Simulation summary

According to r2SCAN meta-GGA, the Sc₂SbSe(001) surface (space group Pnma) (20.2 Å thick film) has an electronic density of states near the Fermi level (within about 0.2 eV) of 0.715 states/eV per atom.

According to HSE06 hybrid DFT, the Nb₄Ru₅Co(110) surface (space group C2/m) (11.9 Å thick film) (remark: doubtful: it includes the strain energy of another functional's geometry) has a surface energy σ of 3.0 J m⁻².

At the HSE06 hybrid DFT level, the In₂PSb(110) surface (space group I4̄2d) (4.4 Å thick film) shows an electron affinity (EA) of 3.4 eV.

At the HSE06 hybrid DFT level, the Cd₂Zn₃S₄Se(100) surface (space group Imm2) (7.9 Å thick film) shows a computed band-gap energy of 2.9 eV.

At the HSE06 hybrid DFT level, the BaSrCrO₄(010) surface (space group P2₁/m) (11.5 Å thick film) shows an electron affinity (EA) of 1.7 eV.

According to r2SCAN meta-GGA, the TaPtCuZn(110) surface (space group F4̄3m) (13.0 Å thick film) has an electronic density of states near the Fermi level (within about 0.2 eV) of 0.559 states/eV per atom.

At the GW (G0W0@PBE) level, RuSbS (space group P2₁) shows a computed band-gap energy of 1.4 eV.

At the vdW-DF-cx level, Ca3Pt4Si2 (space group C2/m) shows an electronic density of states near the Fermi level (within about 0.2 eV) of 0.528 states/eV per atom.